Calculations on the reaction HCOOH → O2CH* + H* (by O-H scission) on a-HfO2 with a surface OH coverage of 6.7 per nm² (1.19 nm² cell) with r2SCAN+rVV10 (remark: one patch of a glass that a learned potential made; the saddle may be that of another motion) yield a QTAIM charge of the reacting Hf atom at the transition state of 2.68 e and a QTAIM charge of the reacting H atom at the transition state of 0.66 e.